Computed values

At the r2SCAN+rVV10 level, Ti2TaMo in F-43m (no spin) shows a computed energy band gap of 0.00 eV. At the r2SCAN level, tetragonal Cd1 Hg1 N8 P4 in P-4 shows a magnetization M of 0.00 μB/atom.